DFT results

AgO3Ta (R-3c, rhombohedral), Ta_Ag center by DD-RSH-CAM (remark: further charges may be stable) => donor level (+/0) above Ev 4.24 eV, donor level (+/0) below Ec 0.00 eV
Ba3Al3As5 (R-3c), Mg on Al's site, site 18e at 0.27 0 0.25 by r²SCAN+rVV10 with HSE06 band edges => acceptor level (0/−) above Ev 0.14 eV, acceptor level (0/−) below Ec 1.81 eV
O8P2SnSr (C2/c, monoclinic), Sn_Sr center by HSE06 (remark: further charges may be stable) => transition level (2+/0) above Ev 1.41 eV, transition level (2+/0) below Ec 4.41 eV
As4Mg (P41212, tetragonal), v_As center, 8b site (0.02, 0.9, 0.13) by r²SCAN with HSE06 band edges (remark: further charges may be stable) => transition level (+/−) above Ev 0.86 eV, transition level (+/−) below Ec 0.61 eV
BMg3N3 (P4/mmm, tetragonal), N_i center by r²SCAN with HSE06 band edges => triple acceptor level (2−/3−) above Ev 1.11 eV, triple acceptor level (2−/3−) below Ec 0.15 eV
CaF2 (Fm-3m), O on F's site next to interstitial F by HSE06 => acceptor level (0/−) above Ev 3.88 eV, acceptor level (0/−) below Ec 5.58 eV
NaS2 (I-42d, tetragonal), As_S center, 16e (0.12, 0.65, 0.65) by r²SCAN with HSE06 band edges => donor level (+/0) above Ev 0.81 eV, donor level (+/0) below Ec 2.28 eV, acceptor level (0/−) above Ev 1.74 eV, acceptor level (0/−) below Ec 1.35 eV
CSi (P3m1, trigonal), P_C center, 1a position with (x, y, z) = (0, 0, 0.55) by HSE06 => donor level (+/0) above Ev 2.58 eV, donor level (+/0) below Ec 0.05 eV [observed: CSi (4H, P63mc): defect level below the conduction band = 60 meV (for P, donor, hexagonal site); CSi (phase not stated): defect level below the conduction band = 120 meV (for P, donor, cubic site)]
wollastonite (CaSiO3) (P-1), Li on Ca's site, site 2i at 0.03 0.25 0.01 by r²SCAN with HSE06 band edges (remark: further charges may be stable) => acceptor level (0/−) above Ev 2.02 eV, acceptor level (0/−) below Ec 4.64 eV
CuNaS3Ti (Pnma, orthorhombic), Mg_Cu center by r²SCAN with HSE06 band edges => donor level (+/0) above Ev 0.83 eV, donor level (+/0) below Ec 0.13 eV
Al4GeO8 (C2/m, monoclinic), v_O center, on the 4i (0.36, 0, 0.54) site by HSE06 (remark: further charges may be stable) => transition level (2+/0) above Ev 3.86 eV, transition level (2+/0) below Ec 2.09 eV
LiCl·H2O (Cmcm, orthorhombic), Cl_O center by r²SCAN with HSE06 band edges => transition level (+/−) above Ev 3.35 eV, transition level (+/−) below Ec 3.59 eV